r2SCAN+rVV10 gives the reaction PH3(g) → PH2* + H* (dissociative adsorption) at the two atoms of one dimer (bare Si and bare Si) on clean Si(001)-2×1 at an in-plane strain of +1.5% (2.44 nm² surface cell) (remark: this method missed its lab check on barriers) an activation barrier (from the adsorbed state) of 0.68 eV, a transition-state energy (relative to the separated reactants) of -0.62 eV and a reverse barrier of 1.80 eV.

HSE06-D3(BJ)//r2SCAN+rVV10 gives the reaction O-ZrCl3* + H2O → O-ZrCl2(OH)* + HCl (co-reactant's ligand exchange; following O-H* + ZrCl4 → O-ZrCl3* + HCl; the grafted Zr is bonded to one O and one OH of the surface) on α-cristobalite SiO$_{2}$(101) with 4.9 single Si-OH groups per nm² (1.63 nm² surface cell) (remark: r2SCAN+rVV10 missed its lab check on barriers) an activation barrier (from the adsorbed state) of 1.02 eV, a transition-state energy (relative to the separated reactants) of 0.10 eV, a reverse barrier (from the adsorbed products) of 0.00 eV and an overall barrier (largest rise from any state to a later one, desorption included) of 1.25 eV.